Computed values

B3LYP predicts that Ba2Cl2Cu3O4 (I4/mmm) has a θ_D of 296 K.
B3LYP predicts that Heusler NbNi2Sn has a θ_D of 302 K. Experimentally, it has a Debye temperature of 206 K (Heusler).